We ran r2SCAN meta-GGA on HfTaNi4 (Imma, orthorhombic) and found that its formation energy from the elements is -0.4 eV per atom. We ran r2SCAN+U on Mn2Si2O7 (C2/m, monoclinic) and found that its formation energy from the elements is -2.6 eV per atom. We ran r2SCAN+U on In2GaNpCl6 (R3, rhombohedral) and found that its formation energy from the elements is -1.5 eV per atom. When CsMnUS4 (P2_1/m, monoclinic) is calculated with r2SCAN+rVV10, the formation energy from the elements is -1.4 eV per atom. When BaCoWO6 (C2) is calculated with r2SCAN+U, the formation energy from the elements is -2.1 eV per atom. When K3Ho2ScO6 (C2/m, monoclinic) is calculated with r2SCAN meta-GGA, the formation energy from the elements is -3.0 eV per atom. When Li2CaHfCl8 (P-1) is calculated with r2SCAN+rVV10, the formation energy from the elements is -2.3 eV per atom. We ran r2SCAN+rVV10 on RbKSnSe3 (P-1, triclinic) and found that its formation energy from the elements is -1.1 eV per atom. We ran r2SCAN+rVV10 on YVSe4 (P-1, triclinic) and found that its formation energy from the elements is -1.2 eV per atom. When Sc2Hf3Al (Cmmm, orthorhombic) is calculated with r2SCAN meta-GGA, the formation energy from the elements is -0.1 eV per atom. We ran r2SCAN+U on Sr3BiFe2O9 (P-3m1, trigonal) and found that its formation energy from the elements is -2.2 eV per atom. We ran r2SCAN meta-GGA on ordered SrIr2Sn0.5Ge1.5 (P-4m2, tetragonal) and found that its formation energy from the elements is -0.6 eV per atom. We ran r2SCAN+rVV10 on AgTe3 (I4/mmm, tetragonal) and found that its formation energy from the elements is 0.0 eV per atom. We ran r2SCAN meta-GGA on V3Se2S2 (C2/m, monoclinic) and found that its formation energy from the elements is -1.2 eV per atom. When Hf4NSe5 (C2/m) is calculated with r2SCAN meta-GGA, the formation energy from the elements is -1.5 eV per atom. We ran r2SCAN+rVV10 on CaYAuTe3 (C2/m) and found that its formation energy from the elements is -1.3 eV per atom.